{"formula": "ordered Zr₀.₂₅Ti₀.₇₅O₂", "sg": "Cm", "xc": "vdW-DF-C09", "hole mass (harmonic mean over directions) [m_e]": 2.721}
{"formula": "ordered Mg₀.₂₅Zn₀.₇₅O", "sg": "P3m1", "case": "-1.2% isotropic strain within the (0001) plane", "xc": "DFT-PBEsol", "hole mass (harmonic mean over directions) [m_e]": 0.774, "energy relative to the unstrained cell [meV/atom]": 2.453, "mean in-plane stress, positive in tension [GPa]": -2.610}
{"formula": "ordered Hf₀.₅Zr₀.₅O₂", "sg": "P2₁", "case": "biaxially strained by +1.6% in the (100) plane, cell otherwise fixed", "xc": "DFT-PBE", "remark": "doubtful", "hole mass (harmonic mean over directions) [m_e]": 2.748}
{"formula": "Ge2 Hf1 O8 Si1", "sg": "Pm", "xc": "vdW-DF2", "hole mass (harmonic mean over directions) [m_e]": 1.684}
{"formula": "Al1 Ga5 N6", "sg": "P31m", "case": "under uniaxial strain of -1% in the [112̄0] direction", "xc": "DFT-PBE", "hole mass (harmonic mean over directions) [m_e]": 0.488, "energy relative to the unstrained cell [meV/atom]": 1.060, "uniaxial stress, positive in tension [GPa]": -2.833}
{"formula": "ordered Hf₀.₇₅Zr₀.₂₅S₁.₅Se₀.₅", "sg": "Pm", "case": "+1.5% isotropic strain within the (001) plane", "xc": "DFT (LDA)", "hole mass (harmonic mean over directions) [m_e]": 0.502, "energy relative to the unstrained cell [meV/atom]": 5.080, "mean in-plane stress, positive in tension [GPa]": 2.503}
{"formula": "CdCu3SnSiO8", "sg": "R3m", "xc": "r²SCAN+D3(BJ)-ATM", "remark": "doubtful", "hole mass (harmonic mean over directions) [m_e]": 2.634}
{"formula": "YHF2", "sg": "P4/mmm", "xc": "DFT-PBE", "remark": "doubtful", "hole mass (harmonic mean over directions) [m_e]": 0.808}
{"formula": "ordered Mg₀.₂Zn₀.₈O", "sg": "R3m", "xc": "DFT (LDA)", "hole mass (harmonic mean over directions) [m_e]": 0.524}
{"formula": "Pb2HfTiO6", "sg": "P4/mmm", "xc": "DFT (LDA)", "hole mass (harmonic mean over directions) [m_e]": 0.404}
{"formula": "Mg1 O3 Zn2", "sg": "Cm", "xc": "DFT-PBE", "hole mass (harmonic mean over directions) [m_e]": 0.705}
{"formula": "ordered In₀.₂₅Ga₀.₇₅S", "sg": "P3m1", "case": "+1% isotropic strain within the (0001) plane", "xc": "r²SCAN+rVV10", "hole mass (harmonic mean over directions) [m_e]": 0.433, "energy relative to the unstrained cell [meV/atom]": 1.808, "mean in-plane stress, positive in tension [GPa]": 1.376}
{"formula": "Cs1 F6 Hg1 Mn1 Rb1", "sg": "P4/nmm", "xc": "DFT-PBEsol", "hole mass (harmonic mean over directions) [m_e]": 0.647, "largest spin moment on one atom [μB]": 2.780, "energy relative to the F-43m order [meV/atom]": -5.023}
{"formula": "TiSiO₄ (titanium orthosilicate)", "sg": "P6₃mc", "case": "at the lattice parameters of SnSiO₄", "xc": "DFT (r2SCAN)", "remark": "doubtful", "hole mass (harmonic mean over directions) [m_e]": 1.958}
{"formula": "ordered Sn₀.₅Ge₀.₅N", "sg": "Ima2", "case": "biaxially strained by +3% in the (010) plane, cell otherwise fixed", "xc": "DFT-PBE", "hole mass (harmonic mean over directions) [m_e]": 0.728, "energy relative to the unstrained cell [meV/atom]": 18.78, "mean in-plane stress, positive in tension [GPa]": 6.752}
{"formula": "cubic double perovskite Cs₂NaBiI₆", "case": "+1.5% isotropic strain within the (111) plane", "xc": "DFT-PBE", "remark": "doubtful", "hole mass (harmonic mean over directions) [m_e]": 1.083}